According to r2SCAN+rVV10, the band of the Si-H stretch of SiH bonded to Ge and two Si (one mode per cell) at the reacting site before the step H* + H* → H2(g) (at the two atoms of one dimer (Si-H and Ge-H)) on slab of Si(001) with an otherwise unterminated 2×1 surface (2.4 nm² per periodic cell) (remark: not checked against measurements; this method's intensities are noisy on Si and Ge, and weak ones by twofold or more) has an infrared intensity (per cell, field normal to the surface) of 15 km/mol.
At the GGA-PBEsol level, the band of the O-H stretch of hydrogen-bonded OH bonded to Si (one mode per cell) at the reacting site after the step O-H* + O-SiMe2(NMe2)* → (O)2SiMe2* + HNMe2 (earlier: SiMe2(NMe2)2 binds at O-H and loses NMe2 as HNMe2) on amorphous SiO2 with 4.1 OH per nm² (1.5 nm² cell) (remark: not checked against measurements; one small patch, and a learned potential made the glass; the product may have lower forms; rough, from few k-points) shows an infrared intensity (per cell, summed over both in-plane directions) of 1700 km/mol.